First-principles data

Formula & Case & Functional & Remark & Result \\
\hline
MoO$_{2}$(NH$_{2}$)Br + NH$_{3}$ → MoO$_{2}$(NH$_{2}$)$_{2}$ + HBr (gas-phase protonolysis) & - & PW6B95-D3(BJ)//ωB97X-D3(BJ) & the same calculation in ωB97M-V missed its lab check on activation energies; the saddle lies below the separated products & activation enthalpy at 298 K (from separated reactants, singlet path) 57.8 kJ/mol \\
dissociation of adsorbed HI into adsorbed H and I on Ir(111) with 7.8 preadsorbed Cl atoms per nm² & 1.03 nm² surface supercell & harmonic transition-state theory on rev-vdW-DF2 & this method missed its lab check on clean surfaces' barriers; the layer rearranges into a higher form than its reference, and a lower one may exist; the search may have missed a lower arrangement of the layer & log10 of the forward rate constant in s⁻¹ (200 °C) 10.9; log10 of the forward rate constant in s⁻¹ (300 °C) 11.3; log10 of the forward rate constant in s⁻¹ (400 °C) 11.5; log10 of the backward rate constant in s⁻¹ (300 °C, per site at unit coverages) 4.9 \\